DFT results

Task: estimate the r2SCAN on r2SCAN+rVV10 geometries result for a surface N atom (bonded to 2 H and Si, and to Hf of the adsorbate; donating an H bond to N; 0.1 Å above the adsorbate-free surface's top heavy atom; one of 2 alike) beside the adsorbed product of the step N-H* + N-HfCl3* → (N)2HfCl2* + HCl (earlier: HfCl4 binds at N-H and loses Cl as HCl) on Si3N4(0001) (β phase, NH2: 6.0 nm⁻², NH: 6.0 nm⁻²) (adsorbed at a surface density of 0.67 × 10¹⁴ per cm²) (remark: the product may have lower forms).
Answer: Bader charge on N in the ground state -1.63 e, Bader charge of N with the core hole (hole charge included) -1.46 e and spread of initial-state N 1s binding-energy shifts over like sites (maximum minus minimum) 0.11 eV

Task: estimate the r2SCAN on r2SCAN+rVV10 geometries result for an N atom (in C8H23HfN4; bonded to N, 2 C and Hf) of the adsorbed product of the step O-Hf(NEtMe)3* + Me2NNH2 → O-Hf(NEtMe)2(NHNMe2)* + HNEtMe (earlier: Hf(NEtMe)4 binds at O-H and loses NEtMe as HNEtMe) on α-cristobalite SiO2(101) with 4.9 single silanols per nm² (coverage 0.61 per nm²) (remark: the product may have lower forms).
Answer: Bader charge on N in the ground state -0.86 e, Bader charge of N with the core hole (hole charge included) -0.91 e and change in adsorbate Bader electron population from the ground state to the core-hole state (overestimates electron transfer) 0.12

Task: estimate the r2SCAN on r2SCAN+rVV10 geometries result for an N atom (bonded to 2 C and Mo; N-C 1.46 Å, N-Mo 1.96 Å) of intact adsorbed Mo(NMe2)4 on (2×2)-O_hcp/Ru(0001) at θ_O = 0.25 (adsorbed at a surface density of 0.99 × 10¹⁴ per cm²) (remark: partly dissociated, with a bond stretched by over 18%).
Answer: Bader charge on N in the ground state -1.13 e, Bader charge of N with the core hole (hole charge included) -1.15 e and change in adsorbate Bader electron population from the ground state to the core-hole state (overestimates electron transfer) 0.86

Task: estimate the r2SCAN on r2SCAN+rVV10 geometries result for a surface N atom (bonded to 3 H and Al; donating an H bond to Br, donating 2 H bonds to N; 0.1 Å below the adsorbate-free surface's top heavy atom) beside reacted HBr (split into Br (with no bond to the surface) and H (on N)) on AlN(0001) with 0.75 ML NH2 and 0.25 ML NH3 together capping every top Al atom (adsorbed at a surface density of 1.00 × 10¹⁴ per cm²) (remark: the slab has an unscreened polarization field; other products may be lower).
Answer: Bader charge on N in the ground state -1.53 e and Bader charge of N with the core hole (hole charge included) -1.43 e

Q: What does DFT-r2SCAN give for the hydrogen-vacancy pair (H_{i}–V_{N}) in wurtzite gallium nitride (charge 0, atom: N with 4 Ga at 1.92 to 1.96 Å, 3.3 Å from the defect) (remark: the vacancy's electrons may be shared out unevenly)?
A: The ground-state Bader charge of N is -1.61 e and the defect-induced change in the Bader charge on nitrogen is 0.00 e.

Q: What does DFT-r2SCAN give for the vacancy-nitrogen pair (V_{O}–N_{O}) in IGZO (InGaZnO4) (P2/m) (Ga and Zn ordered in rows, charge +1, on the O site with 2 Ga at 1.88 to 2.15 Å and 2 Zn at 1.97 Å, atom: N with 2 Ga at 1.85 to 1.90 Å and 2 Zn at 2.00 to 2.01 Å, part of the defect)?
A: The ground-state Bader charge of N is -1.54 e.

Q: What does r2SCAN on r2SCAN+rVV10 geometries give for an N atom (in N2, which has no bond to the surface; bonded to N; one of 2 alike) of reacted N2O (split into N2 (with no bond to the surface) and O (on Si)) on H-covered Si(100)-p(2×1) with all dimers doubly occupied (one H per dimer Si) (adsorbed at a surface density of 0.85 × 10¹⁴ per cm²) (remark: other products may be lower)?
A: The Bader charge on N in the ground state is -0.18 e.